DFT results

formula  space group  theory  result
Li3LaSe3  R-3  r2SCAN shifted to the HSE06 gap  optical absorption edge at 1 μm⁻¹ (direct transitions only) 3.70 eV; calculated offset of the absorption onset above the band gap 0.27 eV; optical absorption edge at 10 μm⁻¹ (direct transitions only) 3.86 eV; direct optical absorption coefficient α at λ = 589 nm 0.00 per μm; ideal solar cell efficiency η (thickness L = 0.5 μm, direct absorption) 0.6 %
copper technetium fluoride CuTcF7  C2/c, #15  r2SCAN+U  heat of formation -2.2 eV per atom
Sc-Pd-Au-In compound ScPdAuIn  F-43m, #216  r2SCAN  lightness (L*) 72; CIELAB a* (+ red, − green) 16; yellowness (b*) 12; CIE 1976 a,b chroma 20
Y2Ir9B6  P6/mmm  r2SCAN  bulk modulus B_0 257 GPa